According to r²SCAN, hexagonal CsMo3S3 [P63/m] has an EFG tensor eigenvalue Vzz for Cs of 6.76 ×10²¹ V/m², an asymmetry parameter η of the Cs EFG tensor of 0.00, a magnitude of e²qQ/h at the Cs site of 0.560 MHz, a highest-frequency Cs NQR line of 0.120 MHz, an EFG tensor eigenvalue Vzz for Mo of 6.79 ×10²¹ V/m² and an asymmetry parameter η of the Mo EFG tensor of 0.74. According to r²SCAN, trigonal Ti6O2N [P-31m] has an EFG tensor eigenvalue Vzz for Ti of -3.09 ×10²¹ V/m², an asymmetry parameter η of the Ti EFG tensor of 0.00, a magnitude of e²qQ/h at the Ti site of 18.5 MHz, a highest-frequency Ti NQR line of 3.96 MHz, an EFG tensor eigenvalue Vzz for O of -0.59 ×10²¹ V/m² and an asymmetry parameter η of the O EFG tensor of 0.00. According to r²SCAN, trigonal Sc3TaFe8 [P3m1] has an EFG tensor eigenvalue Vzz for Ta of -2.60 ×10²¹ V/m², an asymmetry parameter η of the Ta EFG tensor of 0.00, a magnitude of e²qQ/h at the Ta site of 199 MHz and a highest-frequency Ta NQR line of 42.6 MHz. According to r2SCAN+rVV10, monoclinic Cs2Li2SnI6 [C2/m] has an EFG tensor eigenvalue Vzz for Cs of -1.59 ×10²¹ V/m², an asymmetry parameter η of the Cs EFG tensor of 0.40, a magnitude of e²qQ/h at the Cs site of 0.132 MHz, a highest-frequency Cs NQR line of 0.028 MHz, an EFG tensor eigenvalue Vzz for Li of 0.21 ×10²¹ V/m² and an asymmetry parameter η of the Li EFG tensor of 0.01. At the r2SCAN+rVV10 level, monoclinic La4Sb2O [P21/m] shows an EFG tensor eigenvalue Vzz for O of 0.68 ×10²¹ V/m², an asymmetry parameter η of the O EFG tensor of 0.36, a magnitude of e²qQ/h at the O site of 0.421 MHz and a highest-frequency O NQR line of 0.123 MHz. According to r²SCAN, TiAuZnAl [Pmmm] has an EFG tensor eigenvalue Vzz for Ti of -0.57 ×10²¹ V/m², an asymmetry parameter η of the Ti EFG tensor of 0.28, a magnitude of e²qQ/h at the Ti site of 3.40 MHz, a highest-frequency Ti NQR line of 0.724 MHz, an EFG tensor eigenvalue Vzz for Zn of 3.41 ×10²¹ V/m² and an asymmetry parameter η of the Zn EFG tensor of 0.70. According to r²SCAN, tetragonal LaBi2O4I [P4/mmm] has an EFG tensor eigenvalue Vzz for I of 7.61 ×10²¹ V/m², an asymmetry parameter η of the I EFG tensor of 0.00, a magnitude of e²qQ/h at the I site of 127 MHz and a highest-frequency I NQR line of 38.0 MHz. According to r2SCAN+rVV10, K4AsBr [I41/amd] has an EFG tensor eigenvalue Vzz for K of -2.93 ×10²¹ V/m², an asymmetry parameter η of the K EFG tensor of 0.39, a magnitude of e²qQ/h at the K site of 4.28 MHz, a highest-frequency K NQR line of 2.19 MHz, an EFG tensor eigenvalue Vzz for As of -1.97 ×10²¹ V/m² and an asymmetry parameter η of the As EFG tensor of 0.00.